{"formula": "the second intermediate in the aqueous cleavage of the Ge-Ge bond of GeH(OH)2-GeH3 (a cluster model of germanium) by HF with H3O⁺", "case": "3 further explicit waters, etchant at 1 mol/L, its parts already together, associative path; at this point: with the bond broken and a new group on the center", "xc": "ωB97M-V/SMD//B3LYP-D4", "IAO-derived charge of the germanium center [e]": 1.58, "q_IAO(leaving Ge) [e]": -0.33, "new-bond Ge–F Wiberg index": 0.61}
{"formula": "second intermediate in the aqueous oxidation of the Ge-Si bond of Ge(SiH3)(OH)F-SiH3 (a cluster model of SiGe) by HO2⁻", "case": "3 further explicit waters, etchant at 1 mol/L, multistep oxidation; at this point: with the bond broken and nothing in its place", "xc": "ωB97M-V/SMD//B3LYP-D4", "IAO-derived charge of the germanium center [e]": 0.44, "q_IAO(leaving Si) [e]": 1.01}
{"formula": "the second intermediate in the aqueous oxidation of the Ge-Si bond of GeH(OH)2-SiH3 (a cluster model of SiGe) by H2SO5", "case": "3 further explicit waters, etchant at 1 mol/L, its parts already together, multistep oxidation; at this point: with the bond broken and nothing in its place", "xc": "ωB97M-V/SMD//B3LYP-D4", "IAO-derived charge of the germanium center [e]": 0.54, "q_IAO(leaving Si) [e]": 1.00}
{"formula": "second intermediate in the aqueous cleavage of the Ge-Ge bond of GeH2-Ge on an edge of a ten-atom cage cut from germanium and capped with H, as on a (100) face (a cluster model of germanium) by F⁻", "case": "3 further explicit waters, etchant at 1 mol/L, direct path with no adduct; at this point: with the bond broken and a new group on the center", "xc": "ωB97M-V/SMD//B3LYP-D4", "IAO-derived charge of the germanium center [e]": 0.70, "q_IAO(leaving Ge) [e]": -0.37}
{"formula": "second transition state in the aqueous cleavage of the Ge-Ge bond of GeH(OH)2-GeH3 (a cluster model of germanium) by water (helped by H3PO4)", "case": "3 further explicit waters, etchant at 1 mol/L, direct path with no adduct; at this point: 2 H transfers", "xc": "ωB97M-V/SMD//B3LYP-D4", "IAO-derived charge of the germanium center [e]": 1.52, "q_IAO(leaving Ge) [e]": -0.26}